B1 MgO(100) on a SiC(110) (F-43m) substrate
functional: r2SCAN+rVV10 with HSE06 band edges
valence band lineup (MgO measured from SiC): -2.02 eV
conduction band lineup (MgO measured from SiC): 2.45 eV
measured: the interface of MgO with SiC (4H): valence band offset = 3.65 eV (in size, 8 degree miscut substrate, photoemission), conduction band offset = 0.92 eV (in size, 8 degree miscut substrate, photoemission)

triclinic HfZrO4(001) [baddeleyite (001)] on an orthorhombic AlGaN2(100) [wurtzite (11-20)] substrate
functional: r2SCAN+rVV10 with HSE06 band edges
valence band lineup (HfZrO4 measured from AlGaN2): -1.08 eV
conduction band lineup (HfZrO4 measured from AlGaN2): -0.10 eV

hexagonal CdS(10-10) on a cubic KMgF3(100) substrate
functional: r2SCAN+rVV10 with HSE06 band edges
valence band lineup (CdS measured from KMgF3): 3.33 eV
conduction band lineup (CdS measured from KMgF3): -4.27 eV

ferroelectric orthorhombic HfO2(100) on an orthorhombic Si2N2O(110) substrate
functional: r2SCAN+rVV10 with HSE06 band edges
valence band lineup (HfO2 measured from Si2N2O): -1.52 eV
conduction band lineup (HfO2 measured from Si2N2O): -2.13 eV

I4/mcm SrS2(112) on P41212 SiO2(100)
functional: r2SCAN+rVV10 with HSE06 band edges
valence band lineup (SrS2 measured from SiO2): 4.75 eV
conduction band lineup (SrS2 measured from SiO2): -0.43 eV

F-43m CdSe(110) on Pbcm PbO(100)
functional: r2SCAN+rVV10 with HSE06 band edges
valence band lineup (CdSe measured from PbO): -0.46 eV
conduction band lineup (CdSe measured from PbO): -1.97 eV

F-43m ZnSe(110) on I-42d CuInS2(110)
functional: r2SCAN+rVV10 with HSE06 band edges
valence band lineup (ZnSe measured from CuInS2): -0.36 eV

chalcopyrite-type ZnSnSb2(110) on a tetragonal HgCdTe2(112) [zincblende (110)] substrate, lattice match 4
functional: r2SCAN+rVV10
remark: not checked against measurements
valence band lineup (ZnSnSb2 measured from HgCdTe2): 0.37 eV
conduction band lineup (ZnSnSb2 measured from HgCdTe2): 0.37 eV

wurtzite-derived Mg2PN3(100) on a cubic ZnTe(110) substrate
functional: r2SCAN+rVV10 with HSE06 band edges
valence band lineup (Mg2PN3 measured from ZnTe): -0.01 eV
conduction band lineup (Mg2PN3 measured from ZnTe): 3.10 eV

cubic CdSe(100) on a tetragonal InGaSb2(001) [zincblende (100)] substrate, lattice match 4
functional: r2SCAN+rVV10
remark: not checked against measurements
valence band lineup (CdSe measured from InGaSb2): -1.10 eV
conduction band lineup (CdSe measured from InGaSb2): -0.04 eV

cubic ZnTe(110) on an orthorhombic YAlO3(001) substrate
functional: r2SCAN+rVV10 with HSE06 band edges
valence band lineup (ZnTe measured from YAlO3): 3.29 eV
conduction band lineup (ZnTe measured from YAlO3): -2.03 eV

body-centered cubic Ag3PO4(110) on a tetragonal InGaAs2(100) [zincblende (110)] substrate
functional: r2SCAN+rVV10 with HSE06 band edges
valence band lineup (Ag3PO4 measured from InGaAs2): -0.75 eV
conduction band lineup (Ag3PO4 measured from InGaAs2): 0.46 eV

P-4m2 InGaP2(112) [zincblende (110)] on P21/c SrNb2O6(010)
functional: r2SCAN+rVV10 with HSE06 band edges
valence band lineup (InGaP2 measured from SrNb2O6): 3.31 eV
conduction band lineup (InGaP2 measured from SrNb2O6): 0.58 eV

cubic Si(111) on a trigonal CaI2(0001) substrate
functional: r2SCAN+rVV10 with HSE06 band edges
valence band lineup (Si measured from CaI2): 1.78 eV
conduction band lineup (Si measured from CaI2): -1.38 eV

Pm-3m LaAlO3(110) on I-42m Cu2CdSnS4(001)
functional: r2SCAN+rVV10 with HSE06 band edges
valence band lineup (LaAlO3 measured from Cu2CdSnS4): -2.62 eV
conduction band lineup (LaAlO3 measured from Cu2CdSnS4): 1.18 eV

tetragonal AlInP2(100) [zincblende (110)] on a cubic Ge(110) substrate
functional: r2SCAN+rVV10 with dielectric-dependent hybrid r2SCAN band edges
remark: not checked against measurements
valence band lineup (AlInP2 measured from Ge): -1.40 eV
conduction band lineup (AlInP2 measured from Ge): 0.36 eV

Pn-3m SiC2N4(110) on P-4m2 Ga2AsP(100) [zincblende (110)]
functional: r2SCAN+rVV10 with HSE06 band edges
valence band lineup (SiC2N4 measured from Ga2AsP): -1.92 eV
conduction band lineup (SiC2N4 measured from Ga2AsP): 1.88 eV

F-43m InP(110) on F-43m CdSe(110)
functional: r2SCAN+rVV10 with dielectric-dependent hybrid r2SCAN band edges
valence band lineup (InP measured from CdSe): 0.54 eV

F-43m AlP(110) on F-43m CdTe(110)
functional: r2SCAN+rVV10 with HSE06 band edges
valence band lineup (AlP measured from CdTe): -0.10 eV
conduction band lineup (AlP measured from CdTe): 0.87 eV

β-SiB3(110) on an orthorhombic LaOS(110) substrate
functional: r2SCAN+rVV10 with HSE06 band edges
valence band lineup (SiB3 measured from LaOS): 0.99 eV
conduction band lineup (SiB3 measured from LaOS): 0.67 eV

rhombohedral La4Ti3O12(0001) on a monoclinic Ta2O5(100) substrate
functional: r2SCAN+rVV10 with HSE06 band edges
valence band lineup (La4Ti3O12 measured from Ta2O5): 0.37 eV
conduction band lineup (La4Ti3O12 measured from Ta2O5): 0.18 eV

tetragonal CuAlSe2(101) on a tetragonal AgGaS2(101) substrate
functional: r2SCAN+rVV10 with dielectric-dependent hybrid r2SCAN band edges
remark: not checked against measurements
valence band lineup (CuAlSe2 measured from AgGaS2): 0.73 eV
conduction band lineup (CuAlSe2 measured from AgGaS2): 0.64 eV

cubic GaSb(100) on a tetragonal Cu2ZnSiTe4(001) substrate
functional: r2SCAN+rVV10 with HSE06 band edges
valence band lineup (GaSb measured from Cu2ZnSiTe4): 0.94 eV
conduction band lineup (GaSb measured from Cu2ZnSiTe4): 0.67 eV

rhombohedral SrCN2(01-12) on a rhombohedral RbLuO2(10-11) substrate
functional: r2SCAN+rVV10 with HSE06 band edges
valence band lineup (SrCN2 measured from RbLuO2): 1.11 eV
conduction band lineup (SrCN2 measured from RbLuO2): 0.35 eV

orthorhombic LaAsTe(001) on a rhombohedral CaCN2(01-12) substrate
functional: r2SCAN+rVV10 with HSE06 band edges
valence band lineup (LaAsTe measured from CaCN2): 2.18 eV
conduction band lineup (LaAsTe measured from CaCN2): -2.22 eV

tetragonal BaZrN2(001) on a B1 LiF(100) substrate
functional: r2SCAN+rVV10 with HSE06 band edges
valence band lineup (BaZrN2 measured from LiF): 5.14 eV
conduction band lineup (BaZrN2 measured from LiF): -4.73 eV

cubic Si(100) on a cubic RuSe2(100) substrate
functional: r2SCAN+rVV10 with HSE06 band edges
valence band lineup (Si measured from RuSe2): 1.05 eV
conduction band lineup (Si measured from RuSe2): 0.94 eV

body-centered cubic Ag3PO4(110) on a SiC(110) (F-43m) substrate
functional: r2SCAN+rVV10 with HSE06 band edges
valence band lineup (Ag3PO4 measured from SiC): -0.52 eV
conduction band lineup (Ag3PO4 measured from SiC): -0.98 eV

I-42d AgInTe2(110) on F-43m CdTe(110)
functional: r2SCAN+rVV10 with dielectric-dependent hybrid r2SCAN band edges
remark: not checked against measurements
valence band lineup (AgInTe2 measured from CdTe): 0.39 eV
conduction band lineup (AgInTe2 measured from CdTe): -0.30 eV

tetragonal AlInP2(112) [zincblende (110)] on a tetragonal Ga2AsP(100) [zincblende (110)] substrate, lattice match 3
functional: r2SCAN+rVV10 with dielectric-dependent hybrid r2SCAN band edges
remark: not checked against measurements
valence band lineup (AlInP2 measured from Ga2AsP): -0.47 eV
conduction band lineup (AlInP2 measured from Ga2AsP): 0.06 eV

tetragonal AgInS2(103) on a tetragonal AgInSe2(103) substrate, lattice match 3
functional: r2SCAN+rVV10 with HSE06 band edges
remark: not checked against measurements
valence band lineup (AgInS2 measured from AgInSe2): -0.33 eV
conduction band lineup (AgInS2 measured from AgInSe2): 0.24 eV

Pm-3m TlCl(110) on F-43m ZnTe(110)
functional: r2SCAN+rVV10 with HSE06 band edges
valence band lineup (TlCl measured from ZnTe): -1.02 eV
conduction band lineup (TlCl measured from ZnTe): -0.79 eV